harmonic transition-state theory on optB88-vdW//rev-vdW-DF2 predicts that the reaction NiO(dmap)* → Ni(dmap)* + O* on Ni(111) (dmap: 1-dimethylamino-2-propoxide) (remark: the same calculation in rev-vdW-DF2 missed its lab check on barriers) has a log10 of the forward rate constant in s⁻¹ at 200 °C of 9.6, a log10 of the forward rate constant in s⁻¹ at 300 °C of 10.2, a log10 of the forward rate constant in s⁻¹ at 400 °C of 10.6 and a lg(k$_{rev}$/s⁻¹) at 300 °C, site-normalised, unit coverages of 11.6.

HSE06 ΔSCF on r2SCAN+rVV10 geometries gives an F atom (bonded to C, and to Al of the surface) of intact adsorbed CHF3 on Al$_{2}$O$_{3}$ (amorphous, 7.2 surface F per nm²) (at a coverage of 0.90/nm²) (remark: not checked against measurements; one small patch, and a learned potential made the glass; the surface is metastable, as it has a lower form) a ΔE$_{B}$(F 1s) relative to C-bonded F in CHF$_{3}$ gas of 0.36 eV.

HISS predicts that a missing O atom (v$_\text{O}$) in bixbyite diindium trioxide (spin-polarized, total moment 0 μB at charge state +2 and 1 μB at charge state +1) (remark: the host also self-traps holes; such values missed their lab check) has an emission linewidth at 0 K for hole capture by the +1 charge state of 0.43 eV.

PBEsol on rescaled r2SCAN geometries gives NiSi (space group Pnma) (remark: not checked against measurements) a bulk ballistic conductance per unit area along [100] at room temperature of 0.654 ×10¹⁵ S/m².

GGA-PBEsol gives polar orthorhombic (Pca21) ZrO2 with Ca on 3.12% of the cation sites and compensating vacancies on 1.56% of the O sites ((111) film at 0% biaxial strain, one quasi-random Zr31CaO63 cell, uniform polarization reversal with the polar and spacer layers swapping roles) (remark: not checked against measurements) a ferroelectric switching barrier of 41.5 meV per formula unit, an end-point energy difference of the switching path (final minus initial) at fixed dopant arrangement of 18.8 meV per formula unit and a spontaneous polarization P$_{s}$ (half the switched charge along c) of 49.8 μC cm⁻².

B2GP-PLYP-D3(BJ)//ωB97X-D3(BJ) gives the ionizing electron–Zn(NH$_{2}$)$_{2}$ collision producing Zn(NH$_{2}$) + NH$_{2}$⁺ + 2e in the gas phase (remark: not checked against measurements) a minimum energy thermochemically required for the reaction at 0 K of 14.68 eV.

HSE06 ΔSCF on r2SCAN geometries gives an In atom (neighbours O at 2.07, 2.10, 2.10 and 2.44 Å; H at 1.80 Å; nearest metal Ga at 3.05 Å; 1.8 Å from the defect) at interstitial H (charge -1; as H on metal; nearest metals In at 1.8 Å, Ga at 3.0 Å, Ga at 3.0 Å, In at 3.0 Å and Zn at 3.1 Å) in low-density non-crystalline InGaZnO$_{4}$ (mass density 4.75 g/cm³) (remark: not checked against measurements; a learned potential made the glass; usually not the lowest form at this charge; without the cell's charged background, about 0.2 eV higher per unit of positive charge) an In 3d XPS binding energy shift vs. the mean over In atoms in the defect-free film of -0.60 eV.

RPBE predicts that regular Ga–O bond near the interface between amorphous In$_{3}$GaZn$_{2}$O$_{8}$ and amorphous Al$_{2}$O$_{3}$ on top of it (0.4 Å into the amorphous Al2O3 from interface 1, total charge 0, reaction: Ga-O + H2O → Ga-OH + H-O) (remark: one path at one site in one model; may include a change elsewhere in the stack; not checked against measurements) has an E$_{IS}$ − E(site⁰) − E(H$_{2}$O, gas) of 0.77 eV and an apparent activation energy relative to the separated neutral site and gas-phase H$_{2}$O of 1.79 eV.

HSE predicts that the F–Au complex (F$_\text{i}$–Au$_\text{Si}$) in elemental silicon (Si) (charge -1, spin 1/2, about Cs symmetry, nucleus: Si with 3 Si at 2.31 to 2.33 Å and 1 Au at 2.34 Å, 4.03 Å from the atom with the most spin, mean of 2 alike) (remark: sensitive to the k-mesh; the isotropic part lacks core polarization) has a ²⁹Si A-tensor principal component of least magnitude of 0.04 MHz, an intermediate-magnitude principal value of the ²⁹Si hyperfine tensor of -1.37 MHz and a silicon-29 hyperfine interaction along the principal axis of strongest coupling of -19.5 MHz.

transition-state theory on HSE06-D3(BJ)//r2SCAN+rVV10 predicts that the reaction O-H* + MoF6 → O-MoF5* + HF on methyl-terminated amorphous SiO$_{2}$ with residual OH (2.8 Si-CH$_{3}$ and 1.4 OH per nm²), a model of SiOCH (cell footprint 1.45 nm², gas pressure set to 10 Pa) (remark: r2SCAN+rVV10 missed its lab check on sticking probabilities; one patch of a glass that a learned potential made; the slab may have a lower form) has a log₁₀ of the net reaction rate per surface site (s⁻¹) at 150 °C, side reactions ignored of -5.7, a log₁₀ of the net reaction rate per surface site (s⁻¹) at 250 °C, side reactions ignored of -4.7, a log₁₀ of the net reaction rate per surface site (s⁻¹) at 350 °C, side reactions ignored of -4.1 and a log₁₀ of the net reaction rate per surface site (s⁻¹) at 450 °C, side reactions ignored of -3.5.

GGA-PBEsol gives polar orthorhombic (Pca21) Hf$_{0.5}$Zr$_{0.5}$O$_{2}$ with Zn on 6.25% of the cation sites and compensating vacancies on 3.12% of the O sites (unstressed, one Hf$_{15}$Zr$_{15}$Zn$_{2}$O$_{62}$ special quasi-random structure, single-domain, long axis labelled 1, positive 3 along the polarization relative to the fluorite parent phase) (remark: not checked against measurements) an elastic stiffness constant C$_{44}$ of 69 GPa, an elastic stiffness constant C$_{55}$ of 72 GPa and an elastic stiffness constant C$_{66}$ of 97 GPa.

GGA-PBEsol predicts that Al-doped anatase TiO$_{2}$ with 2 Al substituting for Ti and 1 oxygen vacancy per 12 formula units (single SQS, zero stress, space group P1, ideal anatase axes with a ≤ b) (remark: the same calculation in PBEsol on the r2SCAN+rVV10 structure missed its lab check) has an ion-clamped dielectric constant in the a direction of 5.79, a high-frequency dielectric constant along b of 5.42 and a cc component of the high-frequency dielectric tensor ε$_{∞}$ of 5.48.